## Hf3TaNi2 (Fmm2), (110) surface, 4.4 Å film
DFT-HSE06 results
vacuum work function: 3.86 eV

## Ta2Cr (I4/mmm), (001) surface, 9.7 Å film
DFT-PBEsol results
vacuum work function: 4.23 eV

## Ni7Co (Fm-3m)
PBEsol+DMFT results
largest paramagnetic-state d-shell local moment at long times: 1.372 Bohr magnetons
largest instantaneous d-shell moment m_inst: 1.790 Bohr magnetons

## GaRh2CaSi (I4mm)
AM05 results
density of states N(E) averaged over approximately E_F ± 0.4 eV: 0.399 states/eV per atom

## La5Si3O (Fmmm), S replacing O, substituted fraction x = 1/4
DFT-r2SCAN results
average bond length at the dopant site (4 nearest neighbors): 2.704 Å
ΔV_atom/V_atom: 1.309 %

## V3S5 (P-1), W replacing vanadium (site 2 of 4), substituted fraction x = 1/12
PBEsol+DMFT results
largest paramagnetic-state d-shell local moment at long times: 1.928 Bohr magnetons
largest instantaneous d-shell moment m_inst: 2.398 Bohr magnetons

## Fe2MnSi (Fm-3m)
PBEsol+DMFT results
largest paramagnetic-state d-shell local moment at long times: 2.661 Bohr magnetons
largest instantaneous d-shell moment m_inst: 3.007 Bohr magnetons

## Au2Cu2Sn3Bi (P3m1), neutral C interstitial, 32-atom cell
DFT-r2SCAN results
max. displacement of host atoms: 0.636 Å

## ordered Cd0.4Zn0.6S0.6Se0.4 (Imm2)
DFT-r2SCAN results
V/N: 23.0 A^3/atom

## Cd5OS4 (I-4m2)
DFT (LDA) results
hole eff. mass (directional harmonic avg.): 0.177 m_e

## CoPtNiSi3 (R3m)
PET-OMat-S (machine-learned potential) results
heat of formation: -0.36 eV per atom

## ordered Sc0.875Ga0.125N (C2/m), neutral N vacancy (site 3 of 4), cell size N_atoms = 32
DFT-HSE06 results
computed maximum bandgap in the neighbourhood of the Fermi energy: 0.715 eV
computed HOMO-LUMO gap: 0.000 eV

## PtOF2 (Pca21), two-dimensional structure, 2L
rVV10 results
cleaving energy: 0.36 J m-2

## PtCo2Ir (R-3m), (11-20)-oriented surface, 6.6 Å thick film
DFT-r2SCAN results
mean distance to the closest neighbouring atom: 2.509 Å
slab thickness between the outermost nuclei: 5.315 Å
minimum interatomic distance: 2.441 Å

## Cu2SnCl6 (R-3)
vdW-DF-cx results
remark: without LO-TO splitting
ω_max(Γ): 280 cm-1

## SnGa4Pd3Ba2 (C222), Zn replacing Ga (site 1 of 3), substituted fraction x = 1/12
rev-vdW-DF2 results
remark: doubtful: it includes the strain energy of another functional's geometry
energy of substitution: 0.28 eV

## ZnPdIrCa2 (Imm2), (100)-oriented surface, 4.2 Å thick film
DFT-r2SCAN results
vacuum work function: 3.25 eV

## Ti5VC2N4 (Cm), Hf substituting for Ti (site 4 of 5), 1 in 15
DFT-r2SCAN results
a-axis lattice constant: 10.00 Å
cell parameter along the b axis: 3.013 Å
length of lattice vector c: 8.529 Å
average bond length at the dopant site (6 nearest neighbors): 2.160 Å
ΔV_atom/V_atom: 1.635 %

## ScCu4P2, (11-20) film, about 8 Å thick (on the ordered crystal's own axes), with Au for the outermost Cu
DFT (LDA) results
density of states N(E) averaged over approximately E_F ± 0.2 eV: 0.245 states/eV per atom

## FeRhCa3O6 (R-3c)
PBEsol0 results
computed maximum bandgap in the neighbourhood of the Fermi energy: 3.257 eV
computed HOMO-LUMO gap: 3.257 eV
maximum local spin moment: 4.095 Bohr magnetons

## Ni3Se4O10Cl2 (C2/m)
N12 results
remark: not the ground state; doubtful: it includes the strain energy of another functional's geometry
heat of formation: -0.69 eV per atom

## K2NiF4-type Ca2SiO4 (I4/mmm), Er substituting for Ca, 1 in 10
DFT-r2SCAN results
net magnetic moment of the simulation cell (spin only): 2.094 Bohr magnetons
maximum local spin moment: 2.329 Bohr magnetons

## Mo3Ti4, (10-11)-oriented film, thickness ≈ 11 Å, indexed as {433} in the underlying cubic cell
HSEsol results
density of states N(E) averaged over approximately E_F ± 0.2 eV: 0.938 states/eV per atom

## SnSrS2 (P21/m)
HSE12s results
computed smallest valence-to-conduction band gap at the same k-point: 0.869 eV

## Co2Sr3O4Cl2 (I4/mmm), (101)-oriented surface, 3.8 Å thick film
DFT (LDA) results
net magnetic moment μ: 0.54 μB/atom

## TiHf2SSe5 (P3m1), neutral Hf vacancy (next to 3 S and 3 Se), 36-atom cell, μ_i = μ_i(pure element)
r²SCAN+D3(BJ) results
remark: doubtful: the cell, or its vacuum, may be too small for this result
energy of formation: 7.03 eV

## PtTi3Se6 (R-3), neutral Se vacancy, cell size N_atoms = 30
DFT-r2SCAN results
density of states N(E) averaged over approximately E_F ± 0.4 eV: 0.553 states/eV per atom

## Bi3SbS2Se2Te2 (Pm)
PET-OMat-S+D3(BJ) (machine-learned potential) results
V/N: 28.9 A^3/atom

## eta-UO3, (100)-oriented surface, 10.4 Å thick film
DFT-HSE06 results
mean distance to the closest neighbouring atom: 1.879 Å
slab thickness between the outermost nuclei: 10.25 Å
minimum interatomic distance: 1.749 Å

## Sn3FeMn2 (Cmmm), Cd replacing Sn (site 1 of 2), substituted fraction x = 1/18
DFT-r2SCAN results
energy of substitution: 0.57 eV

## AuPdSb2 (P-3m1), (10-10)-oriented surface, 3.7 Å thick film
MACE-MPA-0 (machine-learned potential) results
surface formation energy: 0.36 J m-2

## ordered Mg0.25Zn0.75O, (100)-oriented film, slab thickness of about 11 Å
WC results
E_vac − E_VBM: 4.66 eV